Computed values

gaseous IrF(CO)2, name: dicarbonylfluoroiridium
functional: CCSD(T)//ωB97X-D3(BJ)
remark: not checked against measurements
vertical ionization energy: 9.92 eV
adiabatic ionisation potential (AIP): 9.73 eV
EA (vertical): 1.29 eV
EA (adiabatic): 1.85 eV
VDE of the anion: 2.39 eV

β-Si3N4 in P63/m, C on Si's site next to interstitial H, charge -1, atom: C with 1 H at 1.09 Å and 3 N at 1.48 to 1.54 Å, part of the defect
functional: DFT-r2SCAN
ground-state Bader charge of C: 0.92 e